Calculated properties

harmonic phonons (r2SCAN+U, with PBEsol+U's Born charges) run on SrCo2(AsO4)2 in P-1 finished: r2SCAN+U frequency of the lowest zone-center optical mode (imaginary reported as negative) = 70 cm⁻¹, r2SCAN+U wavenumber of the highest optical mode at Γ excluding the non-analytical term = 899 cm⁻¹, lowest vibrational frequency among modes that double the unit cell (r2SCAN with Hubbard U, negative for an unstable mode) = 34 cm⁻¹, r2SCAN+U most negative phonon frequency (0 if no imaginary modes) = 0 cm⁻¹, upper limit of the r²SCAN+U phonon spectrum = 911 cm⁻¹, ⟨ωph⟩ (r2SCAN+U) = 370 cm⁻¹
harmonic phonons (r2SCAN+U, with PBEsol+U's Born charges) run on monoclinic V₂O₃ finished: r2SCAN+U frequency of the lowest zone-center optical mode (imaginary reported as negative) = 221 cm⁻¹, r2SCAN+U wavenumber of the highest optical mode at Γ excluding the non-analytical term = 651 cm⁻¹, lowest vibrational frequency among modes that double the unit cell (r2SCAN with Hubbard U, negative for an unstable mode) = 130 cm⁻¹, r2SCAN+U most negative phonon frequency (0 if no imaginary modes) = 0 cm⁻¹, upper limit of the r²SCAN+U phonon spectrum = 697 cm⁻¹, ⟨ωph⟩ (r2SCAN+U) = 389 cm⁻¹